We ran HSE on a neutral Sn vacancy (next to 4 Ge) in Sn3Ge8Si (space group Pmm2) (24-atom cell) and found that its calculated occupied-unoccupied gap is 0.000 eV. When Ni substituting for Zn in ZnTe (space group P6422) (1 in 12) is calculated with HSE, the calculated occupied-unoccupied gap is 0.549 eV, the net spin magnetization integrated over the cell is 2 μ_B and the largest local spin magnetic moment μ_spin is 1.416 μ_B.